Simulation summary

An O atom (bonded to 1 Ga and 2 Zn; 2.40 Å from the defect) at interstitial H (charge -1; as a hydroxyl; nearest metals Zn at 2.4 Å, Zn at 2.4 Å, Ga at 2.5 Å, Zn at 2.6 Å and Ga at 2.8 Å) in In-Ga-Zn oxide (amorphous, 4:2:3 metal atomic ratio) was studied in r²SCAN (remark: such values missed their lab check; a learned potential made the glass; it may ionize in a larger cell; metals trap two of the electrons, and in HSE06 such forms are almost never as stable as charge +1), where its electric quadrupole coupling constant C_Q of the O-17 nucleus equals 5.84 MHz and its EFG tensor asymmetry equals 0.42.

Al replacing Si complexed with interstitial H (Al<sub>Si</sub>–H<sub>i</sub>) in 4H-SiC (4H polytype, charge -1, spin 1/2, on the quasi-cubic site of Si, about Cs symmetry, nucleus: Si with 4 C at 1.87 to 1.91 Å and 1 H at 1.94 Å, 1.94 Å from the atom with the most spin, mean of 2 alike) was studied in PBEsol on HSE06 geometries (remark: this charge is never the stable one; the isotropic part lacks core polarization), where its Fermi-contact hyperfine coupling a for silicon-29 equals -36.8 MHz and its anisotropic ²⁹Si hyperfine constant b (A∥ = a + 2b) equals -0.31 MHz.

Within PBEsol, O solute in an interstitial site of the asymmetric Σ17 (61.9°) (1 -5 5)/(-7 -1 1) grain boundary of bcc Mo (stability rank 45 (of 60 sites, from the most stable down) by ML interatomic potential, 0.71 solute atoms per nm² of area) (remark: not checked against measurements) is found to have a segregation energy vs. lowest-energy bulk site in Mo (E<sub>seg</sub> < 0: bound) of -0.49 eV.

An O atom (neighbours Zn at 1.96 Å (which has 4 O), Zn at 2.14 Å (4 O), In at 2.14 Å (6 O), In at 2.21 Å (3 O); 2.95 Å from the defect) at an O vacancy (charge 0; the missing O was bonded to 2 In and 1 Zn; nearest metals In at 1.6 Å, In at 1.9 Å, Zn at 3.4 Å, Zn at 3.4 Å and Zn at 3.5 Å) in a-InGaZnO<sub>4</sub> at a low density of 5.53 g/cm³ was studied in LAK on r2SCAN geometries (remark: such values missed their lab check; a learned potential made the glass), where its electric quadrupole coupling constant C_Q of the O-17 nucleus equals 1.91 MHz and its EFG tensor asymmetry equals 0.46.

single Mg atom on freestanding 1T-TiS<sub>2</sub> monolayer with two S vacancies at nearest sites on opposite faces was studied in HSE06+rVV10 on r2SCAN+rVV10 geometries (remark: the same calculation in r2SCAN+rVV10 missed its lab check; the empty opening is metastable), where its adsorption energy at the most stable site, relative to the isolated atom (positive = bound) equals 2.19 eV, its transition-state energy relative to the isolated atom, for passage through the sheet equals -0.95 eV, its energy of the most strongly bound site measured from the adatom state on the pristine sheet equals 0.15 eV and its energy relative to an adatom on the pristine sheet at the transition state for passing through equals 1.39 eV.

Within HSE06, interstitial Pt (Pt<sub>i</sub>) in gallium arsenide (GaAs) (remark: a lower state may be missing; a charge may not be stable; a further charge may be stable; this method missed its lab check) is found to have a maximum stable charge state of 2 e and a lowest charge state that is stable of 0.00 e.

regular Hf-O bond near the a-HfO<sub>2</sub>/a-InGa<sub>3</sub>Zn<sub>2</sub>O<sub>8</sub> interface (3.0 Å into the amorphous HfO2 from interface 1, total charge 0, reaction: among the atoms of Hf-O + HF, a step that breaks O-Hf, O-H, O-Hf, O-Hf, Hf-O, Hf-O and Hf-F and forms Zn-O, O-Hf, O-Hf, O-Hf, O-Hf, O-Hf, O-H, Hf-F, Hf-O, Hf-F and Hf-O) was studied in HISS (remark: one path at one site in one model; a more direct path may be much lower; may include a change elsewhere in the stack; more than one step, with one saddle converged; not checked against measurements), where its E<sub>TS</sub> relative to neutral site + HF(g) equals 0.21 eV.

Within HSE06-D3(BJ)//r2SCAN+rVV10, the reaction H* + H* → H2(g) (recombinative desorption) at the two atoms of one dimer (Si-H and Si-H) on hydrogen-passivated silicon (001) surface with 2×1 periodicity (2.36 nm² surface cell) (remark: not checked against measurements) is found to have an E<sub>rxn</sub> to fully separated products of 2.20 eV, a reaction energy ΔE before by-product desorption, products adsorbed of 2.12 eV and a ΔE<sub>des</sub> of the gaseous product of 0.08 eV.

The reaction [C4H9O3P]H* + HfCl4 → [C4H9O3P]HfCl3* + HCl at a full inhibitor layer of butylphosphonic acid (bound by BuPO3H2 + OH* → PC4H10O3* + H2O; 4.7 per nm²) on amorphous Ta2O5 with 4.7 OH per nm² (1.27 nm² cell) was studied in r2SCAN+rVV10 (remark: not checked against measurements; one patch of a glass that a learned potential made; the slab has a lower form), where its apparent activation energy relative to the separated reactants equals 0.33 eV, its transition-state energy relative to the adsorbed state equals 0.83 eV and its ΔE<sub>r</sub> for non-interacting reactants going to non-interacting products equals -0.12 eV.

a pair of neutral N and S atoms in vacuum (pair energy minus the sum of the isolated-atom energies, lowest state found) was studied in scalar-relativistic r2SCAN (remark: not checked against measurements), where its E<sub>int</sub> at R = 0.35 Å equals 785.9 eV, its E<sub>int</sub> at R = 0.4 Å equals 557.9 eV, its E<sub>int</sub> at R = 0.45 Å equals 408.6 eV, its E<sub>int</sub> at R = 0.5 Å equals 308.3 eV, its E<sub>int</sub> at R = 0.6 Å equals 188.9 eV and its E<sub>int</sub> at R = 0.7 Å equals 117.7 eV.

aqueous F⁻ attack on cluster-modeled low-k organosilicate (SiF<sub>3</sub>-CH<sub>3</sub>) with Si-C bond rupture (microsolvated by 2 extra waters, 1 mol/L etchant, associative route) was studied in LC-ωPBE-D3(BJ)/SMD//B3LYP-D4 (remark: this method missed its lab check; the change with temperature is unreliable), where its per-bond log10 TST rate (rate in s⁻¹) for 1 M etchant at T = 80 °C equals -6.2.

Within optB88-vdW//rev-vdW-DF2, the reaction C6H6* → CHCHCHCHCHCH* on Ni(111) (remark: not checked against measurements) is found to have a ΔE<sub>rxn</sub> (species adsorbed separately) of 0.98 eV.